| Crystal | Space group | Functional | Voigt–Reuss–Hill shear modulus [GPa] | E_VRH [GPa] | Second-order elastic constant C11 [GPa] | Second-order elastic constant C12 [GPa] | Second-order elastic constant C13 [GPa] | Second-order elastic constant C33 [GPa] |
|---|---|---|---|---|---|---|---|---|
| BaSrZn2SiGa | P3m1 | PET-MAD-S 1.6 (machine-learned potential) | 26.85 | 67.32 | 86.09 | 29.66 | 29.68 | 63.89 |